Compound  Case  Theory  Remark  ZPE-uncorrected reaction energy (electronic energies only) [eV]  Gibbs reaction energy at 200 °C, all gases at 1 bar each [eV]  Gibbs reaction energy at 300 °C, all gases at 1 bar each [eV]  Gibbs reaction energy at 400 °C, all gases at 1 bar each [eV]
reaction Ir(EtCp)(cod)(g) + 15 HCOOH(g) → Ir(s) + 30 CO(g) + 51/2 H2(g)  cod: 1,5-cyclooctadiene  optB88-vdW//rev-vdW-DF2  this method missed its lab check, putting depositions too far uphill  34.99  1.96  -3.54  -9.08